Simulation summary

At the r²SCAN+rVV10 level, the band of the twist of NH2 bonded to Hf and Si (mixed with the wag of NH2 bonded to Hf and Si; the lower in wavenumber of 2 such; one mode per cell) at the reacting site after the step N-H* + HfCl4 → N-HfCl3* + HCl on α-cristobalite SiO2(101) with 4.9 NH2 per nm² (1.6 nm² cell) (remark: not checked against measurements; one of several forms of this termination; the product may have lower forms) shows an IR intensity per cell from the dynamic dipole normal to the surface of 48 km/mol. According to r²SCAN+rVV10, the band of the symmetric N-H stretch of NH2 bonded to Si (one mode per cell) at the reacting site after the step N-H* + SiMe3(NMe2) → N-SiMe3* + HNMe2 on Si(100)-(2×1):H,NH2 (one of each per dimer, NH2 at the same end of every dimer in a row) (1.2 nm² supercell) (remark: not checked against measurements; this method's intensities are noisy on Si and Ge, and weak ones by twofold or more; the product may have lower forms) has an IR intensity per cell from the dynamic dipole normal to the surface of 0.2 km/mol.